* Ac2NiPdO6 (Fm-3m): r2SCAN+U ΔH_f -2.40 eV per atom
* HfGa4 (P4/nmm): DFT (PBE) ΔH_f -0.29 eV per atom